Computed values

| Crystal | Symmetry | Case | Method | Result |
|---|---|---|---|---|
| HfTa5Mn6 | Cmmm | - | DFT-r2SCAN | ρλ product along the least favorable axis 16.5 ×10⁻¹⁶ Ω m² |
| Hf2SnC | R-3m | - | DFT-r2SCAN | EFG tensor eigenvalue V_zz for Hf 7.30 ×10²¹ V/m²; asymmetry parameter of the electric field gradient at Hf 0.00; absolute value of eQV_zz/h at the hafnium nucleus 595 MHz; highest ν_NQR(Hf) 127 MHz; EFG tensor eigenvalue V_zz for Sn -29.7 ×10²¹ V/m²; asymmetry parameter of the electric field gradient at Sn 0.00 |
| rhombohedral Rb2NaPu3O12 | R-3m | - | r2SCAN+U | convex hull distance ΔE_hull 77 meV per atom; theoretical density 5.85 g/cm3 |
| trigonal Eu2SF2 | P-3m1 | - | DFT-r2SCAN | volume 20.0 Å³/atom |
| triclinic C29H33BNO2P | P1 | - | r2SCAN+rVV10 shifted to the HSE06 gap | index of refraction at 29° to the a-axis for a wavelength of 589 nm 1.71; refractive index at 589 nm at 42° to the c axis 1.79; principal refractive index at 589 nm (44° from b) 1.85 |
| tetragonal ScSbTe | I4/mmm | antimony-121 Mössbauer spectra | r2SCAN+rVV10 | δ(Sb) relative to InSb -1.29 mm/s; quadrupolar coupling constant at the Sb nucleus 14.37 mm/s; EFG tensor eigenvalue V_zz for Sb -32.8 ×10²¹ V/m²; asymmetry parameter of the electric field gradient at Sb 0.08 |
| tetragonal MgTi4Pt5 | P4/mmm | - | DFT-r2SCAN | EFG tensor eigenvalue V_zz for Mg -0.08 ×10²¹ V/m²; asymmetry parameter of the electric field gradient at Mg 0.00; absolute value of eQV_zz/h at the magnesium nucleus 0.392 MHz; highest ν_NQR(Mg) 0.117 MHz |
| monoclinic K2Cu2GeBr6 | C2/m | - | r2SCAN+rVV10 | volume 29.5 Å³/atom |